r2SCAN+rVV10 gives SnSb2Se3S (space group P2_1/m, no. 11) an energy of formation of -0.34 eV/atom.